With PBEsol+DMFT, we obtain for Fe5Ge2 (Ibam, no. 72) (-1% (001) biaxial strain) a max. long-lived d moment (PM state) of 2.059 Bohr magnetons and a maximum short-time (τ = 0) d-shell moment of 2.443 Bohr magnetons.

Calculations on Bi2Mn6P (P-62m, no. 189) with PBEsol+DMFT yield a max. long-lived d moment (PM state) of 3.546 Bohr magnetons and a maximum short-time (τ = 0) d-shell moment of 3.681 Bohr magnetons.

Calculations on CoFeRu4Sc6 (P4/mmm, no. 123) (uniaxial strain ε = +3% along [100]) with PBEsol+DMFT yield a max. long-lived d moment (PM state) of 1.363 Bohr magnetons, a maximum short-time (τ = 0) d-shell moment of 2.057 Bohr magnetons and a mass enhancement factor of 1.854.

Calculations on Pt5Pd3Nb (Imm2, no. 44) with PBEsol+DMFT yield a max. long-lived d moment (PM state) of 0.050 Bohr magnetons, a maximum short-time (τ = 0) d-shell moment of 1.704 Bohr magnetons and a mass enhancement factor of 1.031.

Calculations on RbLiCoSe2 (I-4m2) with PBEsol+DMFT (remark: not the ground state) yield a max. long-lived d moment (PM state) of 2.041 Bohr magnetons and a maximum short-time (τ = 0) d-shell moment of 2.192 Bohr magnetons.

Calculations on TiIn2CoO6 (R3, no. 146) (+0.75% (0001) biaxial strain) with PBEsol+DMFT yield a max. long-lived d moment (PM state) of 2.850 Bohr magnetons and a maximum short-time (τ = 0) d-shell moment of 2.878 Bohr magnetons.

With PBEsol+DMFT, we obtain for Co2PtNi (P4/mmm) (-2.4% biaxial strain in the (001) plane) a max. long-lived d moment (PM state) of 1.132 Bohr magnetons, a maximum short-time (τ = 0) d-shell moment of 1.723 Bohr magnetons and a mass enhancement factor of 2.780.

With PBEsol+DMFT, we obtain for CuCo4Se8 (F-43m, no. 216) (-1% (111) biaxial strain) a max. long-lived d moment (PM state) of 0.098 Bohr magnetons, a maximum short-time (τ = 0) d-shell moment of 1.357 Bohr magnetons and a mass enhancement factor of 1.157.

Calculations on VP4 (C2/c, no. 15) ((100) plane strained biaxially by +1.5%, remaining dimensions unchanged) with PBEsol+DMFT yield a max. long-lived d moment (PM state) of 0.741 Bohr magnetons, a maximum short-time (τ = 0) d-shell moment of 2.012 Bohr magnetons and a mass enhancement factor of 1.790.

Calculations on CaRuPb2O6 (R-3) (R-3 order with 57% unlike pairs) with PBEsol+DMFT yield a max. long-lived d moment (PM state) of 1.275 Bohr magnetons and a maximum short-time (τ = 0) d-shell moment of 2.040 Bohr magnetons.

Calculations on Ni3Co (P63/mmc) (-1.2% biaxial strain in the (0001) plane) with PBEsol+DMFT yield a max. long-lived d moment (PM state) of 1.174 Bohr magnetons, a maximum short-time (τ = 0) d-shell moment of 1.710 Bohr magnetons and a mass enhancement factor of 2.426.

Calculations on V2Se3 (R-3, no. 148) with PBEsol+DMFT yield a max. long-lived d moment (PM state) of 2.010 Bohr magnetons and a maximum short-time (τ = 0) d-shell moment of 2.481 Bohr magnetons.

With PBEsol+DMFT, we obtain for TiCr2AlC2 (P63/mmc) (+2% uniaxial strain along [0001], other dimensions held) a max. long-lived d moment (PM state) of 0.602 Bohr magnetons, a maximum short-time (τ = 0) d-shell moment of 2.002 Bohr magnetons and a mass enhancement factor of 1.581.

With PBEsol+DMFT, we obtain for ZnFeGe2O6 (R3, no. 146) a max. long-lived d moment (PM state) of 3.860 Bohr magnetons and a maximum short-time (τ = 0) d-shell moment of 3.879 Bohr magnetons.

With PBEsol+DMFT, we obtain for ordered Hf1.5Ti2.5C2SO (Pm, no. 6) (in the unit cell of Hf3Zr5C4S2O2) a max. long-lived d moment (PM state) of 0.139 Bohr magnetons, a maximum short-time (τ = 0) d-shell moment of 1.555 Bohr magnetons and a mass enhancement factor of 1.190.

Calculations on FeCrB4 (P6/mmm, no. 191) with PBEsol+DMFT yield a max. long-lived d moment (PM state) of 1.147 Bohr magnetons, a maximum short-time (τ = 0) d-shell moment of 2.149 Bohr magnetons and a mass enhancement factor of 2.348.

With PBEsol+DMFT, we obtain for Mn7Si (Fm-3m, no. 225) a max. long-lived d moment (PM state) of 3.393 Bohr magnetons and a maximum short-time (τ = 0) d-shell moment of 3.589 Bohr magnetons.

With PBEsol+DMFT, we obtain for rutile MoO2 (P42/mnm) a max. long-lived d moment (PM state) of 1.625 Bohr magnetons and a maximum short-time (τ = 0) d-shell moment of 2.121 Bohr magnetons.

Calculations on FeCoAs (F-43m, no. 216) with PBEsol+DMFT yield a max. long-lived d moment (PM state) of 1.206 Bohr magnetons, a maximum short-time (τ = 0) d-shell moment of 2.057 Bohr magnetons and a mass enhancement factor of 2.297.

With PBEsol+DMFT, we obtain for CuCoTi4 (P4/mmm, no. 123) (in the unit cell of Ti4CoAg) a max. long-lived d moment (PM state) of 0.350 Bohr magnetons, a maximum short-time (τ = 0) d-shell moment of 1.681 Bohr magnetons and a mass enhancement factor of 1.367.

With PBEsol+DMFT, we obtain for FePb4 (P4/mcc) a max. long-lived d moment (PM state) of 1.714 Bohr magnetons, a maximum short-time (τ = 0) d-shell moment of 2.310 Bohr magnetons and a mass enhancement factor of 3.410.

Calculations on Ni2MgO3 (C2/c, no. 15) with PBEsol+DMFT (remark: not the ground state) yield a max. long-lived d moment (PM state) of 1.886 Bohr magnetons and a maximum short-time (τ = 0) d-shell moment of 1.914 Bohr magnetons.

Calculations on La6Co2Pd (P-31c) with PBEsol+DMFT yield a max. long-lived d moment (PM state) of 0.028 Bohr magnetons, a maximum short-time (τ = 0) d-shell moment of 1.385 Bohr magnetons and a mass enhancement factor of 1.021.

Calculations on VSn3Se3Te5 (P3m1, no. 156) with PBEsol+DMFT yield a max. long-lived d moment (PM state) of 1.748 Bohr magnetons, a maximum short-time (τ = 0) d-shell moment of 2.426 Bohr magnetons and a mass enhancement factor of 2.350.

Calculations on PtCoMg4Ba2 (Amm2, no. 38) (44% unlike-species pairs, Amm2 ordering) with PBEsol+DMFT yield a max. long-lived d moment (PM state) of 0.717 Bohr magnetons, a maximum short-time (τ = 0) d-shell moment of 1.384 Bohr magnetons and a mass enhancement factor of 1.531.

With PBEsol+DMFT, we obtain for Sn3V2Se10 (C2/m, no. 12) a max. long-lived d moment (PM state) of 1.095 Bohr magnetons, a maximum short-time (τ = 0) d-shell moment of 2.021 Bohr magnetons and a mass enhancement factor of 1.949.

Calculations on HfMnAu6 (C2/m) (+1.2% uniaxial strain along [010]) with PBEsol+DMFT yield a max. long-lived d moment (PM state) of 3.876 Bohr magnetons and a maximum short-time (τ = 0) d-shell moment of 3.955 Bohr magnetons.

With PBEsol+DMFT, we obtain for Ni2PtAl5 (I4/mmm, no. 139) a max. long-lived d moment (PM state) of 0.026 Bohr magnetons, a maximum short-time (τ = 0) d-shell moment of 0.933 Bohr magnetons and a mass enhancement factor of 1.058.

Calculations on W4Nb2C3N3 (P3m1, no. 156) with PBEsol+DMFT yield a max. long-lived d moment (PM state) of 0.072 Bohr magnetons, a maximum short-time (τ = 0) d-shell moment of 1.653 Bohr magnetons and a mass enhancement factor of 1.021.

With PBEsol+DMFT, we obtain for IrFe6W (P4/mmm, no. 123) a max. long-lived d moment (PM state) of 2.019 Bohr magnetons and a maximum short-time (τ = 0) d-shell moment of 2.478 Bohr magnetons.

Calculations on Na2MnSnSe4 (I-4) with PBEsol+DMFT yield a max. long-lived d moment (PM state) of 4.739 Bohr magnetons and a maximum short-time (τ = 0) d-shell moment of 4.767 Bohr magnetons.

With PBEsol+DMFT, we obtain for Co2FeGe4 (C2/m, no. 12) (+2.4% (001) biaxial strain) a max. long-lived d moment (PM state) of 0.415 Bohr magnetons, a maximum short-time (τ = 0) d-shell moment of 1.690 Bohr magnetons and a mass enhancement factor of 1.599.